compound & functional & remark & result \\
\hline
Σ11 (113)[1-10] symmetric tilt grain boundary in diamond-cubic C & r2SCAN & not checked against measurements & excess energy of the grain boundary per unit area 2.456 J m⁻²; boundary excess volume V$_{xs}$ per unit area 0.40 Å \\
(11$\bar{2}$4)[1$\bar{1}$00] STGB in hcp Os & PBEsol & the same calculation in r2SCAN missed its lab check & excess energy of the grain boundary per unit area 2.555 J m⁻² \\
Σ3 (55$\bar{1}$)/(117)[1$\bar{1}$0] asymmetric tilt grain boundary in fcc Al & r2SCAN & this method missed its lab check & excess energy of the grain boundary per unit area 0.411 J m⁻²; V$_{xs}$/A 0.24 Å \\
C11b MoSi$_{2}$ (2 $\bar{1}$ 2)/(3 $\bar{7}$ 14) 39° asymmetric grain boundary & RPBE & not checked against measurements; a lower structure may exist & excess energy of the grain boundary per unit area 2.17 J m⁻² \\
bcc W Σ3[1$\bar{1}$0](552)/(112) ATGB & r2SCAN & this method missed its lab check & excess energy of the grain boundary per unit area 2.444 J m⁻²; V$_{xs}$/A 0.30 Å \\
asymmetric [111] tilt grain boundary in fcc Cu with misorientation angle 8.9° and boundary planes (0 1 $\bar{1}$)/(1 5 $\bar{6}$) & PBEsol & not checked against measurements; a lower structure may exist; may depend on the cell's size & excess energy of the grain boundary per unit area 0.56 J m⁻² \\
Σ99 (7 7 10)[1-10] symmetric tilt grain boundary in bcc Mo & r2SCAN & this method missed its lab check & excess energy of the grain boundary per unit area 1.952 J m⁻²; V$_{xs}$/A 0.20 Å \\
(42$\bar{6}$1) twin boundary in A3 Ru & PBEsol & the same calculation in r2SCAN missed its lab check & excess energy of the grain boundary per unit area 2.154 J m⁻² \\
the asymmetric 40.5° grain boundary (5 -14 3)/(-5 -13 6) (Σ23) in fcc Au & PBEsol & not checked against measurements; sensitive to the k-points & excess energy of the grain boundary per unit area 0.58 J m⁻² \\
twin boundary on the (323) plane of β-Sn & r2SCAN & this method missed its lab check; r2SCAN puts another bulk phase lower; a lower structure may exist; may depend on the cell's size; the boundary is a wide layer; sensitive to the k-points & excess energy of the grain boundary per unit area 0.247 J m⁻²; boundary excess volume V$_{xs}$ per unit area 0.55 Å \\
($\bar{1}$11) TB in β-Ga$_{2}$O$_{3}$ & HSE06 & not checked against measurements & excess energy of the grain boundary per unit area 1.017 J m⁻² \\
Σ17 (530)[001] symmetric tilt grain boundary in C11b WSi2 & RPBE & not checked against measurements & excess energy of the grain boundary per unit area 1.563 J m⁻² \\
asymmetric [111] tilt grain boundary in fcc Ir with misorientation angle 56.4° and boundary planes ($\bar{5}$ 9 $\bar{4}$)/($\bar{1}$8 7 11) & PBEsol & not checked against measurements; may depend on the cell's size & excess energy of the grain boundary per unit area 1.56 J m⁻² \\
the Σ21 (111) twist grain boundary in fluorite CoSi2 & RPBE & not checked against measurements; may include another fault beside the boundary; a lower structure may exist & excess energy of the grain boundary per unit area 0.886 J m⁻² \\
Σ19 (331)[1-10] symmetric tilt grain boundary in rock-salt TiC & RPBE & not checked against measurements & excess energy of the grain boundary per unit area 1.728 J m⁻² \\
Σ35 (513)[11-2] symmetric tilt grain boundary in diamond-cubic Si & r2SCAN & not checked against measurements & excess energy of the grain boundary per unit area 0.454 J m⁻²; boundary excess volume V$_{xs}$ per unit area 0.10 Å \\
Σ49 (9-14)[11-2] symmetric tilt grain boundary in fcc Rh & PBEsol & the same calculation in r2SCAN missed its lab check & excess energy of the grain boundary per unit area 1.806 J m⁻² \\
Σ9 (114)[1-10] symmetric tilt grain boundary in bcc Nb & PBEsol & the same calculation in r2SCAN missed its lab check; a lower structure may exist & excess energy of the grain boundary per unit area 1.307 J m⁻² \\
Σ51 (117)[1-10] symmetric tilt grain boundary in diamond-cubic Ge & PBEsol & not checked against measurements; may depend on the cell's size & excess energy of the grain boundary per unit area 0.435 J m⁻² \\
Σ25 (430)[001] symmetric tilt grain boundary in CsCl-type NiAl & RPBE & not checked against measurements; may depend on the cell's size & excess energy of the grain boundary per unit area 0.874 J m⁻² \\
the asymmetric 26.5° grain boundary (7 -12 4)/(-13 -6 2) (Σ19) in L12 Al3Sc & r2SCAN & not checked against measurements; a lower structure may exist; may depend on the cell's size & excess energy of the grain boundary per unit area 1.16 J m⁻² \\
the (21-33) twin boundary in hcp Re & PBEsol & the same calculation in r2SCAN missed its lab check & excess energy of the grain boundary per unit area 1.630 J m⁻² \\
Σ19 (532)[-111] symmetric tilt grain boundary in CsCl-type RuAl & r2SCAN & not checked against measurements & excess energy of the grain boundary per unit area 1.484 J m⁻²; V$_{xs}$/A 0.22 Å \\
the Σ19 (532)[-111] symmetric tilt grain boundary in rock-salt TiN & RPBE & not checked against measurements & excess energy of the grain boundary per unit area 2.219 J m⁻² \\
(012) twin grain boundary in monoclinic HfO$_{2}$ & PBEsol & not checked against measurements; a lower structure may exist; may depend on the cell's size; the boundary is a wide layer & excess energy of the grain boundary per unit area 1.559 J m⁻² \\
Σ7 (111) twist grain boundary in fluorite NiSi2 & r2SCAN & not checked against measurements & excess energy of the grain boundary per unit area 0.797 J m⁻²; V$_{xs}$/A 0.33 Å \\